Simulation summary

Task: estimate the optB86b-vdW result for 1L-GaTe (GaSe type) on polar 1L α-In₂Se₃ (1×1 on 1×1 cells, the polar layer strained to fit, the polar layer's dipole away from GaSe-type GaTe, which lies on its sixfold side) (remark: not checked against measurements).
Answer: valence band edge of GaSe-type GaTe relative to the vacuum below the polar layer -4.580 eV and conduction band edge of GaSe-type GaTe relative to the vacuum below the polar layer -3.095 eV